Calculated properties

r²SCAN + transition-state theory gives a-In-Zn-O (In:Zn = 1:1) containing an H_i defect (realization no. 5 of the 162-atom cell) (remark: a learned potential made the glass; not checked against measurements) a hydrogen/deuterium diffusion coefficient ratio, D_H/D_D, at 100 °C of 1.8 and a hydrogen/deuterium diffusion coefficient ratio, D_H/D_D, at 200 °C of 1.5.